r2SCAN with half a core hole predicts that an O atom (neighbours Zn at 1.95 Å (which has 4 O), Ga at 1.97 Å (4 O), Zn at 2.02 Å (4 O), Zn at 2.18 Å (5 O)) in amorphous InGaZnO4 (cooled at 3 K/ps) (defect-free, quenched sample 2, 1 eV broadening, energy scale calibrated to ZnO's measured peak) (remark: such values missed their lab check; a learned potential made the glass) has an O K-edge absorption onset at a cross section of 0.25 Mb of 532.09 eV, a center of mass of the O K-edge XAS spectrum between 528 and 548 eV of 538.60 eV, an O K-edge XAS peak position (1st of 2 peaks) of 535.1 eV and an O K-edge NEXAFS peak energy (2nd peak out of 2) of 537.9 eV.
LAK with a full core hole on r2SCAN geometries gives an O atom (of a hydroxyl; neighbours Ga at 1.89 Å (which has 4 O), Zn at 2.15 Å (5 O); H at 0.967 Å; 0.97 Å from the defect) at interstitial H (charge +1; as a hydroxyl; nearest metals Ga at 2.3 Å, Zn at 2.6 Å, Ga at 2.9 Å, In at 3.1 Å and Ga at 3.2 Å) in amorphous In-Ga-Zn oxide (In:Ga:Zn = 2:2:1) (1 eV broadening, energy scale calibrated to ZnO's measured peak) (remark: such values missed their lab check; a learned potential made the glass; includes a lasting rearrangement of the glass) an O K-edge absorption onset at a cross section of 0.25 Mb of 533.30 eV, a center of mass of the O K-edge XAS spectrum between 528 and 548 eV of 539.21 eV, an O K-edge XAS peak position (1st of 2 peaks) of 535.8 eV and an O K-edge NEXAFS peak energy (2nd peak out of 2) of 539.7 eV.
r2SCAN with half a core hole predicts that an O atom (neighbours Ga at 1.86 Å (which has 4 O), In at 2.15 Å (6 O), In at 2.20 Å (6 O), In at 2.32 Å (7 O)) in amorphous 10:1:1 indium-gallium-zinc oxide (pristine, quenched model 1, 1 eV broadening, energies calibrated against the measured ZnO peak) (remark: such values missed their lab check; a learned potential made the glass) has an O K-edge absorption onset at a cross section of 0.25 Mb of 532.09 eV, a center of mass of the O K-edge XAS spectrum between 528 and 548 eV of 538.96 eV, an O K-edge XAS peak position (1st of 2 peaks) of 533.7 eV and an O K-edge NEXAFS peak energy (2nd peak out of 2) of 538.5 eV.
LAK with a full core hole on r2SCAN geometries predicts that an O atom (neighbours In at 2.09 Å (which has 6 O), In at 2.15 Å (5 O), In at 2.17 Å (5 O), In at 2.22 Å (6 O)) in glassy In$_{2}$O$_{3}$ (pristine, quenched model 4, 1 eV broadening, energies calibrated against the measured ZnO peak) (remark: such values missed their lab check; a learned potential made the glass) has an O K-edge absorption onset at a cross section of 0.25 Mb of 531.55 eV, a center of mass of the O K-edge XAS spectrum between 528 and 548 eV of 538.49 eV, an O K-edge XAS peak position (1st of 3 peaks) of 533.1 eV, an O K-edge NEXAFS peak energy (2nd peak out of 3) of 535.2 eV and an O K-edge XAS peak energy E$_{peak}$ (3rd of 3) of 537.9 eV.
LAK with a full core hole on r2SCAN geometries gives an O atom (of a hydroxyl; neighbours Ga at 1.96 Å (which has 5 O), In at 2.09 Å (6 O); H at 1.008 Å; 1.01 Å from the defect) at interstitial H (charge +1; as a hydroxyl; nearest metals Ga at 2.5 Å, Ga at 2.7 Å, In at 2.7 Å, In at 2.7 Å and Ga at 2.8 Å) in amorphous In-Ga mixed oxide with a molar In-to-Ga ratio of 1:1 (1 eV smearing, energy calibration from the experimental ZnO peak position) (remark: such values missed their lab check; a learned potential made the glass) an O K-edge absorption onset at a cross section of 0.25 Mb of 533.24 eV, a center of mass of the O K-edge XAS spectrum between 528 and 548 eV of 539.75 eV, an O K-edge XAS peak position (1st of 2 peaks) of 534.8 eV and an O K-edge NEXAFS peak energy (2nd peak out of 2) of 539.6 eV.
r2SCAN with half a core hole gives an O atom (neighbours Ga at 1.79 Å (which has 4 O), Zn at 1.89 Å (4 O), Zn at 1.97 Å (5 O)) in amorphous 1:3:6 indium-gallium-zinc oxide (pristine, quenched model 2, 1 eV broadening, energies calibrated against the measured ZnO peak) (remark: such values missed their lab check; a learned potential made the glass) an O K-edge absorption onset at a cross section of 0.25 Mb of 532.35 eV, a center of mass of the O K-edge XAS spectrum between 528 and 548 eV of 539.03 eV, an O K-edge XAS peak position (1st of 2 peaks) of 536.3 eV and an O K-edge NEXAFS peak energy (2nd peak out of 2) of 541.6 eV.
r2SCAN with half a core hole gives an O atom (neighbours Ga at 1.93 Å (which has 5 O), Zn at 2.04 Å (4 O), Zn at 2.08 Å (5 O), In at 2.21 Å (6 O)) in amorphous 5:1:3 indium-gallium-zinc oxide (pristine, quenched model 3, 1 eV broadening, energies calibrated against the measured ZnO peak) (remark: such values missed their lab check; a learned potential made the glass) an O K-edge absorption onset at a cross section of 0.25 Mb of 531.58 eV, a center of mass of the O K-edge XAS spectrum between 528 and 548 eV of 539.02 eV, an O K-edge XAS peak position (1st of 3 peaks) of 533.9 eV, an O K-edge NEXAFS peak energy (2nd peak out of 3) of 536.9 eV and an O K-edge XAS peak energy E$_{peak}$ (3rd of 3) of 541.4 eV.
LAK with a full core hole on r2SCAN geometries gives an O atom (neighbours In at 2.11 Å (which has 5 O), In at 2.18 Å (5 O), In at 2.28 Å (5 O), In at 2.46 Å (6 O)) in amorphous In-Zn oxide (In:Zn = 1:1) (defect-free, quenched sample 3, 1 eV broadening, energy scale calibrated to ZnO's measured peak) (remark: such values missed their lab check; a learned potential made the glass) an O K-edge absorption onset at a cross section of 0.25 Mb of 531.51 eV, a center of mass of the O K-edge XAS spectrum between 528 and 548 eV of 537.65 eV, an O K-edge XAS peak position (1st of 2 peaks) of 533.4 eV and an O K-edge NEXAFS peak energy (2nd peak out of 2) of 544.9 eV.
LAK with a full core hole on r2SCAN geometries gives an O atom (neighbours Zn at 1.95 Å (which has 4 O), Zn at 1.97 Å (5 O), In at 2.29 Å (6 O), In at 2.52 Å (5 O)) in amorphous 4:2:3 indium-gallium-zinc oxide (pristine, quenched model 4, 1 eV broadening, energies calibrated against the measured ZnO peak) (remark: such values missed their lab check; a learned potential made the glass) an O K-edge absorption onset at a cross section of 0.25 Mb of 531.32 eV, a center of mass of the O K-edge XAS spectrum between 528 and 548 eV of 538.05 eV, an O K-edge XAS peak position (1st of 2 peaks) of 533.7 eV and an O K-edge NEXAFS peak energy (2nd peak out of 2) of 535.8 eV.
LAK with a full core hole on r2SCAN geometries gives an O atom (of a hydroxyl; neighbours Ga at 1.91 Å (which has 4 O), Ga at 1.95 Å (4 O); H at 0.993 Å; 0.99 Å from the defect) at interstitial H (charge +1; as a hydroxyl; nearest metals Ga at 2.4 Å, Ga at 2.5 Å, Ga at 2.5 Å, Ga at 2.7 Å and In at 3.2 Å) in amorphous 1:3:2 indium-gallium-zinc oxide (1 eV smearing, energy calibration from the experimental ZnO peak position) (remark: such values missed their lab check; a learned potential made the glass) an O K-edge absorption onset at a cross section of 0.25 Mb of 534.19 eV, a center of mass of the O K-edge XAS spectrum between 528 and 548 eV of 539.60 eV, an O K-edge XAS peak position (1st of 2 peaks) of 536.2 eV and an O K-edge NEXAFS peak energy (2nd peak out of 2) of 539.1 eV.
r2SCAN with a full core hole predicts that an O atom (neighbours In at 2.06 Å (which has 5 O), In at 2.09 Å (5 O), In at 2.15 Å (5 O)) in amorphous In-Ga-Zn oxide (In:Ga:Zn = 3:1:1) (defect-free, quenched sample 1, 1 eV broadening, energy scale calibrated to ZnO's measured peak) (remark: such values missed their lab check; a learned potential made the glass) has an O K-edge absorption onset at a cross section of 0.25 Mb of 531.62 eV, a center of mass of the O K-edge XAS spectrum between 528 and 548 eV of 538.06 eV, an O K-edge XAS peak position (1st of 2 peaks) of 535.9 eV and an O K-edge NEXAFS peak energy (2nd peak out of 2) of 540.7 eV.
LAK with a full core hole on r2SCAN geometries gives an O atom (neighbours Zn at 1.95 Å (which has 4 O), In at 2.09 Å (6 O), In at 2.20 Å (6 O)) in amorphous 2:1:2 indium-gallium-zinc oxide (pristine, quenched model 3, 1 eV broadening, energies calibrated against the measured ZnO peak) (remark: such values missed their lab check; a learned potential made the glass) an O K-edge absorption onset at a cross section of 0.25 Mb of 531.19 eV, a center of mass of the O K-edge XAS spectrum between 528 and 548 eV of 538.23 eV, an O K-edge XAS peak position (1st of 4 peaks) of 533.1 eV, an O K-edge NEXAFS peak energy (2nd peak out of 4) of 535.8 eV, an O K-edge XAS peak energy E$_{peak}$ (3rd of 4) of 538.3 eV and an energy position of peak 4 of 4 in the O K-edge X-ray absorption near-edge structure of 540.7 eV.
r2SCAN with a full core hole gives an O atom (neighbours Ga at 1.96 Å (which has 4 O), In at 2.11 Å (5 O), In at 2.16 Å (5 O), In at 2.65 Å (6 O); 1.96 Å from the defect) at an O vacancy (charge +2; the missing O was bonded to 3 In and 1 Ga; nearest metals In at 2.2 Å, In at 2.3 Å, In at 2.4 Å, Ga at 2.4 Å and In at 3.1 Å) in amorphous 4:1:1 indium-gallium-zinc oxide (1 eV smearing, energy calibration from the experimental ZnO peak position) (remark: such values missed their lab check; a learned potential made the glass) an O K-edge absorption onset at a cross section of 0.25 Mb of 531.73 eV, a center of mass of the O K-edge XAS spectrum between 528 and 548 eV of 538.45 eV, an O K-edge XAS peak position (1st of 3 peaks) of 533.7 eV, an O K-edge NEXAFS peak energy (2nd peak out of 3) of 539.9 eV and an O K-edge XAS peak energy E$_{peak}$ (3rd of 3) of 545.4 eV.